Calculated properties

r2SCAN on HSE06 geometries predicts that Ga-site B adjacent to Ga-site B in wurtzite GaN [P63mc] (+1 charge state, S = 1/2, symmetry close to C1) has a N↑ − N↓ summed over all B atoms of -0.02 electrons, a N↑ − N↓ summed over all Ga atoms of 0.00 electrons and a N↑ − N↓ summed over all N atoms of 1.02 electrons.
HSE06 gives interstitial H next to interstitial H in h-BN [P63/mmc] (at the measured lattice, charge -1, spin 1/2, about C2h symmetry) (remark: this charge is never the stable one) a N↑ − N↓ summed over all B atoms of 0.38 electrons, a N↑ − N↓ summed over all H atoms of 0.41 electrons and a N↑ − N↓ summed over all N atoms of 0.21 electrons.